Computed values

compound; symmetry; method; calculated smallest direct gap [eV]
ordered Cs0.5Na0.5Cl; Cmcm; LDA; 4.470